Simulation summary

Within r2SCAN+D3(BJ), Cs4Na2AsP (space group P-6m2) is found to have an effective mass of electrons of 0.19 m₀.

HfTi3Ge2 (space group Fmm2) was studied in PET-OMat-S (machine-learned potential), where its arithmetic mean of the Voigt and Reuss shear moduli equals 83.24 GPa, its VRH-averaged elastic modulus E equals 204.9 GPa, its frequency of the highest optical mode at Γ in the computed cell equals 310.4 cm⁻¹, its mixing energy relative to Hf2Ge and Ti2Ge in the I4/mcm structure equals 20.46 meV/atom, its ν (Hill average) equals 0.231 and its polycrystalline longitudinal sound velocity equals 5.627 km/s.